r²SCAN + Landauer transport run on (415̄3) twinning boundary in the WC-type phase of MoP (remark: this method missed its lab check on pure metals' clean boundaries) finished: specific resistance (resistance × area) = 2.37 fΩ m², average reflection probability R = 60.8 %, area-normalised Landauer conductance, G/A = 0.2560 ×10¹⁵ S/m²